alpha-GaN, defect pair of gallium-site manganese and gallium-site scandium, charge 0, spin 2, about Cs symmetry, nucleus: Ga with 4 N at 1.94 to 1.96 Å, 3.12 Å from the atom with the most spin, mean of 2 alike | HSE06 | nuclear quadrupole coupling constant (NQCC) of gallium-69 5.56 MHz | quadrupolar asymmetry parameter ηQ 0.44 | Voronoi spin population of the atom 0.003 electrons | Ns↑ − Ns↓ in the atom's PAW sphere 0.002 electrons | atomic p spin population ρp (PAW sphere) 0.002 electrons